{"formula": "YCuS₂", "sg": "Pnma, No. 62", "xc": "r2SCAN meta-GGA", "average on-site IFC (Y) [N/m]": 131, "average on-site IFC (Cu) [N/m]": 48, "average on-site IFC (S) [N/m]": 122}
{"formula": "Ba₄RhSbO₈", "sg": "Cmmm, No. 65", "xc": "r2SCAN meta-GGA", "average on-site IFC (Ba) [N/m]": 114, "average on-site IFC (Rh) [N/m]": 374, "average on-site IFC (Sb) [N/m]": 555, "average on-site IFC (O) [N/m]": 150}
{"formula": "Er2Sn2O7", "sg": "Fd-3m", "xc": "r2SCAN meta-GGA", "average on-site IFC (Er) [N/m]": 179, "average on-site IFC (Sn) [N/m]": 468, "average on-site IFC (O) [N/m]": 216}
{"formula": "CrMo2Se2S4", "sg": "R3m", "xc": "r2SCAN+rVV10", "average on-site IFC (Cr) [N/m]": 234, "average on-site IFC (Mo) [N/m]": 404, "average on-site IFC (Se) [N/m]": 149, "average on-site IFC (S) [N/m]": 204}
{"formula": "C₆H₁₄N₄", "sg": "C2/c, No. 15", "xc": "r2SCAN+rVV10", "average on-site IFC (C) [N/m]": 855, "average on-site IFC (H) [N/m]": 224, "average on-site IFC (N) [N/m]": 657}
{"formula": "Pb3Mg3(TeO6)(PO4)2", "sg": "P321", "xc": "r2SCAN meta-GGA", "average on-site IFC (Pb) [N/m]": 98, "average on-site IFC (Mg) [N/m]": 206, "average on-site IFC (P) [N/m]": 978, "average on-site IFC (Te) [N/m]": 784, "average on-site IFC (O) [N/m]": 283}
{"formula": "CdIn₄As₄Se", "sg": "R3m, No. 160", "xc": "r2SCAN+rVV10", "average on-site IFC (Cd) [N/m]": 85, "average on-site IFC (In) [N/m]": 134, "average on-site IFC (As) [N/m]": 151, "average on-site IFC (Se) [N/m]": 112}
{"formula": "AgGa₅Se₈", "sg": "C2, No. 5", "xc": "r2SCAN meta-GGA", "average on-site IFC (Ag) [N/m]": 64, "average on-site IFC (Ga) [N/m]": 148, "average on-site IFC (Se) [N/m]": 129}
{"formula": "tetragonal YLF", "xc": "r2SCAN meta-GGA", "average on-site IFC (Li) [N/m]": 71, "average on-site IFC (Y) [N/m]": 277, "average on-site IFC (F) [N/m]": 106}
{"formula": "HoMoB₄", "sg": "Pbam, No. 55", "xc": "r2SCAN meta-GGA", "average on-site IFC (Ho) [N/m]": 199, "average on-site IFC (Mo) [N/m]": 402, "average on-site IFC (B) [N/m]": 253}
{"formula": "La3WO6(BO3)", "sg": "P63", "xc": "r2SCAN meta-GGA", "average on-site IFC (La) [N/m]": 188, "average on-site IFC (W) [N/m]": 662, "average on-site IFC (B) [N/m]": 612, "average on-site IFC (O) [N/m]": 233}
{"formula": "SrMg₅Sb₄", "sg": "P3̄m1, No. 164", "xc": "r2SCAN+rVV10", "average on-site IFC (Sr) [N/m]": 61, "average on-site IFC (Mg) [N/m]": 62, "average on-site IFC (Sb) [N/m]": 96}
{"formula": "ErScS₃", "sg": "Pnma, No. 62", "xc": "r2SCAN meta-GGA", "average on-site IFC (Er) [N/m]": 115, "average on-site IFC (Sc) [N/m]": 149, "average on-site IFC (S) [N/m]": 118}
{"formula": "Hf₃ZrS₈", "sg": "R3̄m, No. 166", "xc": "r2SCAN+rVV10", "average on-site IFC (Hf) [N/m]": 187, "average on-site IFC (Zr) [N/m]": 179, "average on-site IFC (S) [N/m]": 136}
{"formula": "Sr₂MnN₃", "sg": "Cmce, No. 64", "xc": "r2SCAN meta-GGA", "average on-site IFC (Sr) [N/m]": 106, "average on-site IFC (Mn) [N/m]": 516, "average on-site IFC (N) [N/m]": 201}
{"formula": "AgCN₄H₄", "sg": "P1̄, No. 2", "xc": "r2SCAN+rVV10", "average on-site IFC (Ag) [N/m]": 73, "average on-site IFC (C) [N/m]": 824, "average on-site IFC (N) [N/m]": 683, "average on-site IFC (H) [N/m]": 248}
{"formula": "Ca₂NbWO₆", "sg": "P2₁/c, No. 14", "xc": "r2SCAN+U", "average on-site IFC (Ca) [N/m]": 113, "average on-site IFC (Nb) [N/m]": 461, "average on-site IFC (W) [N/m]": 402, "average on-site IFC (O) [N/m]": 190}
{"formula": "β-silicon nitride", "xc": "r2SCAN meta-GGA", "average on-site IFC (Si) [N/m]": 581, "average on-site IFC (N) [N/m]": 460}
{"formula": "Zr3ZnN", "sg": "Cmcm", "xc": "r2SCAN meta-GGA", "average on-site IFC (Zr) [N/m]": 182, "average on-site IFC (Zn) [N/m]": 97, "average on-site IFC (N) [N/m]": 186}
{"formula": "WMn₂B₄", "sg": "Immm, No. 71", "xc": "r2SCAN meta-GGA", "average on-site IFC (W) [N/m]": 302, "average on-site IFC (Mn) [N/m]": 232, "average on-site IFC (B) [N/m]": 244}
{"formula": "Ge₂ON₂", "sg": "Cmc2₁, No. 36", "xc": "r2SCAN meta-GGA", "average on-site IFC (Ge) [N/m]": 517, "average on-site IFC (O) [N/m]": 287, "average on-site IFC (N) [N/m]": 390}
{"formula": "MgCd₃O₄", "sg": "Pmmm, No. 47", "xc": "r2SCAN meta-GGA", "average on-site IFC (Mg) [N/m]": 98, "average on-site IFC (Cd) [N/m]": 152, "average on-site IFC (O) [N/m]": 122}
{"formula": "beta-ferrous sulfate", "xc": "r2SCAN+U", "average on-site IFC (Fe) [N/m]": 153, "average on-site IFC (S) [N/m]": 1231, "average on-site IFC (O) [N/m]": 368}
{"formula": "Ca₃GeN₃", "sg": "R3̄, No. 148", "xc": "r2SCAN meta-GGA", "average on-site IFC (Ca) [N/m]": 125, "average on-site IFC (Ge) [N/m]": 344, "average on-site IFC (N) [N/m]": 171}
{"formula": "BaIn₂Te₄", "sg": "Cccm, No. 66", "xc": "r2SCAN+rVV10", "average on-site IFC (Ba) [N/m]": 50, "average on-site IFC (In) [N/m]": 114, "average on-site IFC (Te) [N/m]": 84}
{"formula": "Ba₅P₅I₃", "sg": "C2/m, No. 12", "xc": "r2SCAN+rVV10", "average on-site IFC (Ba) [N/m]": 63, "average on-site IFC (P) [N/m]": 127, "average on-site IFC (I) [N/m]": 35}
{"formula": "Rb2LiVS4", "sg": "Fddd", "xc": "r2SCAN+rVV10", "average on-site IFC (Rb) [N/m]": 28, "average on-site IFC (Li) [N/m]": 60, "average on-site IFC (V) [N/m]": 418, "average on-site IFC (S) [N/m]": 128}
{"formula": "LiSr₃Be₃(BO₃)₃F₄", "sg": "R3m, No. 160", "xc": "r2SCAN meta-GGA", "average on-site IFC (Li) [N/m]": 78, "average on-site IFC (Sr) [N/m]": 110, "average on-site IFC (Be) [N/m]": 292, "average on-site IFC (B) [N/m]": 650, "average on-site IFC (O) [N/m]": 362, "average on-site IFC (F) [N/m]": 110}
{"formula": "Na₂Mn₃Cl₈", "sg": "R3̄m, No. 166", "xc": "r2SCAN+U", "average on-site IFC (Na) [N/m]": 28, "average on-site IFC (Mn) [N/m]": 87, "average on-site IFC (Cl) [N/m]": 61}
{"formula": "ScAsS₃", "sg": "Pnma, No. 62", "xc": "r2SCAN+rVV10", "average on-site IFC (Sc) [N/m]": 156, "average on-site IFC (As) [N/m]": 136, "average on-site IFC (S) [N/m]": 120}
{"formula": "hafnium tetrafluoride (HfF₄)", "sg": "C2/c, No. 15", "xc": "r2SCAN meta-GGA", "average on-site IFC (Hf) [N/m]": 434, "average on-site IFC (F) [N/m]": 144}
{"formula": "quartz-type boron phosphate", "xc": "r2SCAN meta-GGA", "average on-site IFC (B) [N/m]": 477, "average on-site IFC (P) [N/m]": 1081, "average on-site IFC (O) [N/m]": 452}